Simulation summary

We ran r2SCAN+rVV10 on HgSeSn [Cmcm, #63] and found that its reflectance (450 nm) is 54 %, its reflectance (550 nm) is 51 %, its reflectance (633 nm) is 50 % and its reflectance (650 nm) is 51 %.
When Y2Pd5Pt5 [Pmmm] is calculated with r²SCAN, the reflectance (450 nm) is 58 %, the reflectance (550 nm) is 62 %, the reflectance (633 nm) is 65 % and the reflectance (650 nm) is 66 %.